Within r²SCAN+rVV10, C<sub>14</sub>H<sub>13</sub>AgClN<sub>5</sub>O<sub>4</sub> [P2<sub>1</sub>/m] is found to have a field gradient Vzz (Ag) of -23.6 ×10²¹ V/m², a field gradient's asymmetry (Ag) of 0.40, a field gradient Vzz (Cl) of -0.35 ×10²¹ V/m², a field gradient's asymmetry (Cl) of 0.42, a quadrupole coupling size (Cl) of 0.698 MHz and a highest NQR line (Cl) of 0.359 MHz.
Li<sub>4</sub>IBrCl<sub>2</sub> [Pmn2<sub>1</sub>] was studied in r²SCAN+rVV10 shifted to the HSE06 gap, where its onset of direct absorption at 1 per μm equals 6.09 eV, its calculated onset above band gap equals 0.22 eV, its onset of direct absorption at 10 per μm equals 6.79 eV, its direct absorption at 589 nm equals 0.00 per μm and its efficiency of an ideal solar cell 0.5 μm thick by direct absorption equals 0.0 %.
HfVCo [Amm2] was studied in DFT-r2SCAN (remark: metallic, and in good metals electrons carry most of the heat), where its bulk over shear modulus equals 2.86, its longitudinal sound speed equals 4.67 km/s, its transverse sound speed equals 2.28 km/s, its mean sound speed equals 2.56 km/s, its Debye temperature equals 311 K and its minimum lattice thermal conductivity equals 0.85 W/(m K).
Within r²SCAN + spin-orbit coupling, Ag2TeCl6 [R-3] is found to have a valence spin splitting of 0.00 meV, a valence spin splitting coefficient α of 0.00 eV Å, a conduction spin splitting of 0.00 meV and a conduction spin splitting coefficient α of 0.00 eV Å.